First-principles data

r²SCAN+rVV10 predicts that the rhombohedral PdCoO2(01-15)/cubic tantalum carbide (100) interface, coincidence cell 2 has a work of separation of 2.17 J m-2, a shortest interatomic distance across the interface of 2.02 Å and an interfacial contact potential of 0.615 eV.
r²SCAN+rVV10 predicts that the cubic TiRu(111)/monoclinic Ba2Bi2O5(10-1) interface (remark: this method failed a lab check: work of separation) has a work of separation of 3.28 J m-2.
r²SCAN+rVV10 gives Fd-3m MgRh2O4(100) on P4/nmm BaHfN2(001) a work of separation of 2.52 J m-2, a shortest interatomic distance across the interface of 1.91 Å and an interfacial dipole energy of 3.33 eV.
r²SCAN+rVV10 gives the rhombohedral PdCoO2(01-12)/cubic copper(111) interface, coincidence cell 2 a work of separation of 2.14 J m-2, a shortest interatomic distance across the interface of 1.95 Å and an interfacial contact potential of 0.190 eV.
r²SCAN+rVV10 gives the cubic silver(111)/rhombohedral strontium cyanamide (11-20) interface, coincidence cell 3 (remark: this method failed a lab check: work of separation) a work of separation of 0.644 J m-2.
r²SCAN+rVV10 predicts that the rhombohedral iridium trifluoride (10-14)/tetragonal barium titanate (110) interface has a work of separation of 2.67 J m-2, a shortest interatomic distance across the interface of 1.89 Å and an interfacial dipole energy of 2.54 eV.
r²SCAN+rVV10 predicts that Im-3m Ta(100) on R-3c Ga2O3(01-12) (remark: this method failed a lab check: work of separation) has a work of separation of 3.01 J m-2.
r²SCAN+rVV10 predicts that the cubic PtSn2(110)/cubic zinc sulfide (110) interface (remark: this method failed a lab check: work of separation) has a work of separation of 0.497 J m-2.
r²SCAN+rVV10 gives the cubic Nb3Te(110)/cubic potassium sulfide (110) interface (remark: this method failed a lab check: work of separation) a work of separation of 1.52 J m-2.
r²SCAN+rVV10 gives the rhombohedral aluminum carbide (0001)/cubic boron phosphide (110) interface, coincidence cell 3 a work of separation of 0.534 J m-2, a shortest interatomic distance across the interface of 2.68 Å and an interfacial dipole energy of -0.976 eV.
r²SCAN+rVV10 predicts that the tetragonal zirconia(100)/orthorhombic scandium aluminate (001) interface has a work of separation of 2.15 J m-2, a shortest interatomic distance across the interface of 2.04 Å and an interfacial dipole energy of -0.915 eV.
r²SCAN+rVV10 gives the cubic xenon(100)/orthorhombic barium cerate (010) interface a work of separation of 0.236 J m-2, a shortest interatomic distance across the interface of 3.59 Å and an interfacial dipole energy of 0.357 eV.
r²SCAN+rVV10 gives Fm-3m Al(111) on P63/mmc Ti(0001) a work of separation of 3.63 J m-2, a shortest interatomic distance across the interface of 2.60 Å and an interfacial contact potential of -0.553 eV.
r²SCAN+rVV10 gives the cubic zinc sulfide (110)/orthorhombic Rb2Se3(010) interface, coincidence cell 2 a work of separation of 0.380 J m-2, a shortest interatomic distance across the interface of 2.52 Å and an interfacial dipole energy of 2.33 eV.
r²SCAN+rVV10 predicts that the rhombohedral titanium(III) oxide (0001)/tetragonal CdZnTe2(100) [zincblende (110)] interface (remark: this method failed a lab check: work of separation) has a work of separation of 1.08 J m-2.
r²SCAN+rVV10 gives the orthorhombic ruthenium diphosphide (101)/monoclinic Ba2ZnO3(001) interface a work of separation of 1.28 J m-2, a shortest interatomic distance across the interface of 1.65 Å and an interfacial dipole energy of 2.43 eV.